Calculated properties

| Compound | System | Theory | Remark | Result |
|---|---|---|---|---|
| amorphous In-Ga-Zn oxide (In:Ga:Zn = 1:1:2) | O atom (bonded to 2 In and 2 Zn at 1.88 to 2.17 Å), defect-free, quenched sample 3 | r²SCAN | such values missed their lab check; a learned potential made the glass | ¹⁷O C_Q -2.19 MHz; asymmetry parameter of the nuclear quadrupole interaction 0.64 |
| gaseous PH2(NH2) | name: aminophosphine | ωB97M-V without VV10//ωB97X-D3(BJ) | not checked against measurements | mean static electronic polarizability ⟨α⟩ 5.69 Å3 |